First-principles data

Formula & Case & Theory & Remark & q(E$_F$ = E$_{VBM}$), a-HfO$_2$ [e] & Thermodynamically stable charge state for E$_F$ at the a-HfO$_2$ CBM [e] \\
\hline
O-vacancy defect near the interface of an amorphous HfO$_2$ film on amorphous Al$_2$O$_3$ & distance to interface 1 = 5.5 Å, in a-HfO$_2$, Hf coordination number 3 & DFT (r2SCAN) & one site in one model; shallow levels aren't counted; a lower structure may be missing & 2 & 0.00 \\
H_i point defect near the interface of a-HfO$_2$ on a-SiO$_2$ & on the a-HfO$_2$ side, 1.8 Å from interface 1, bonds: 1 O at charge +1, 2 Hf at charge -1 & HISS & one site in one model; shallow levels aren't counted; its depth differs with its charge & 1 & -1 \\